{"compound": "HfS2", "space_group": "Fd-3m", "system": "Cl on S's site", "method": "HSE06", "(+/0) CTL above the VBM [eV]": 1.43, "(+/0) CTL below the CBM [eV]": 0.00}
{"compound": "tetragonal Be1 Se4 Zn3", "space_group": "I-42m", "system": "H_i center", "method": "HSE06", "(+/−) CTL above the VBM [eV]": 1.59, "(+/−) CTL below the CBM [eV]": 1.39}
{"compound": "triclinic Ga1 S2(010) slab", "space_group": "P-1", "system": "outermost layer S, subsurface S and 2 Ga", "method": "r²SCAN+rVV10", "work of cleavage [meV Å⁻²]": 18.5, "direction-averaged surface stress (tensile positive) [N/m]": 0.2}
{"compound": "orthorhombic Ba1 F4 Mg1", "space_group": "Cmc21", "method": "r²SCAN with HSE06 band edges", "remark": "only lower bounds", "n-type doping limit (E_CBM − EF) [eV]": 0.85}
{"compound": "skutterudite CoP3", "system": "O_P center, at the chemical potential limit most favorable to the defect", "method": "r²SCAN with HSE06 band edges", "ΔHf (EF = E_VBM + Eg/2) [eV]": 2.00}
{"compound": "rutile GeO2", "space_group": "P42/mnm", "system": "Al on Ge's site", "method": "r²SCAN with HSE06 band edges", "remark": "further charges may be stable", "(0/−) CTL above the VBM [eV]": 0.71, "(0/−) CTL below the CBM [eV]": 3.03}
{"compound": "ZnSn2O5", "space_group": "Cmcm", "system": "Li on Zn's site", "method": "r²SCAN with HSE06 band edges", "(+/0) CTL above the VBM [eV]": 0.80, "(+/0) CTL below the CBM [eV]": 1.94, "(0/−) CTL above the VBM [eV]": 0.88, "(0/−) CTL below the CBM [eV]": 1.86}
{"compound": "MnP-type NiSi", "system": "Rh at infinite dilution", "method": "r2SCAN", "remark": "it replaces Ni; with a chemical potential of -0.85 eV for the replaced atom", "solution energy referenced to the solute's elemental chemical potential [eV]": -1.51}
{"compound": "rhombohedral La3 O6 Y1", "space_group": "R-3", "method": "r2SCAN", "closest Y–O contact distance [Å]": 2.27, "closest La–O contact distance [Å]": 2.37}
{"compound": "K2Ca6Si4O15", "space_group": "P2/c", "system": "K on Ca's site, site 2e at 0 0.7 0.25", "method": "HSE06", "remark": "further charges may be stable", "(0/−) CTL above the VBM [eV]": 0.65, "(0/−) CTL below the CBM [eV]": 6.01}
{"compound": "orthorhombic B1 F1 Mg2 O3(110) slab", "space_group": "Pnma", "system": "outermost layer a half-occupied layer of O2F2, subsurface Mg, from the bulk band edges", "method": "r2SCAN", "EA [eV]": 0.8}
{"compound": "orthorhombic B1 F7 Sn2", "space_group": "Pnma", "method": "r²SCAN+rVV10", "convex hull distance ΔE_hull [meV/atom]": 0.0, "cohesive energy [eV/atom]": 4.68, "ρ [g cm⁻³]": 4.15, "formation enthalpy with spin-orbit coupling [eV/atom]": -2.726}